DFT results

Q: What does r2SCAN meta-GGA give for CoGa3 (Pnma)?
A: The nearest-neighbour Co–Ga distance is 2.41 Å.